At the PBE level, ordered ZnSe₀.₅Te₀.₅ (No. 156) shows a hole mass (harmonic mean over directions) of 0.197 m_e.
At the mBJ level, GaAlCdS₄ (No. 82) (ε_biax = -3% in the (110) plane, all other strains zero) shows a hole mass (harmonic mean over directions) of 0.629 m_e.
At the AM05 level, NbLaBa₂O₆ (No. 12) ((010) plane strained biaxially by +0.75%) (remark: doubtful) shows a hole mass (harmonic mean over directions) of 1.761 m_e.
According to RPBE, matlockite (PbFCl) (ε_biax = +3% in the (001) plane, all other strains zero) has a hole mass (harmonic mean over directions) of 1.513 m_e.
According to PBE, SiGeN2O (P21) (-1% biaxial strain in the (100) plane) (remark: doubtful) has a hole mass (harmonic mean over directions) of 1.871 m_e.
At the optB88-vdW level, selenium(IV) oxide (SeO₂) (No. 92) shows a hole mass (harmonic mean over directions) of 9.032 m_e.
According to optB88-vdW, GeSi₃C₃Sn (No. 5) ((001) plane strained biaxially by +4.5%) (remark: doubtful) has a hole mass (harmonic mean over directions) of 0.522 m_e.
At the PBEsol level, Mg6O5S (P2/m) (-2.25% uniaxial strain along [010], other dimensions held) (remark: doubtful) shows a hole mass (harmonic mean over directions) of 0.522 m_e.
At the revPBE level, AlInO₃ (No. 167) shows a hole mass (harmonic mean over directions) of 1.765 m_e.
At the LDA level, MoCl₆ (No. 229) shows a hole mass (harmonic mean over directions) of 2.615 m_e.
At the LDA level, ordered Mo₀.₅W₀.₅Se₁.₇₅Te₀.₂₅ (No. 156) shows a hole mass (harmonic mean over directions) of 1.197 m_e.
At the LDA level, ZnLi₆Cl₈ (No. 225) (remark: doubtful) shows a hole mass (harmonic mean over directions) of 1.341 m_e.